As measured, KCN (cubic, Fm-3m) has a bulk modulus of 14.3 GPa (single crystal, 298 K, derived from single-crystal elastic constants). We ran r2SCAN on potassium cyanide (KCN) [C2/m, monoclinic] and found that its incompressibility is 16 GPa.